{"compound": "CsAuNH3", "space_group": "C2/c", "system": "Ba substituting for Cs, 1 in 8", "method": "r2SCAN", "⟨dNN⟩ (dopant site, 14-fold coordination) [Å]": 3.376, "ΔV_atom/V_atom [%]": -1.157}
{"compound": "MgCa3Sr", "space_group": "Pm-3m", "system": "substitutional Y impurity at the Sr site (Y_Sr), site fraction 1/6", "method": "PBEsol", "⟨dNN⟩ (dopant site, 14-fold coordination) [Å]": 3.786, "ΔV_atom/V_atom [%]": -1.739}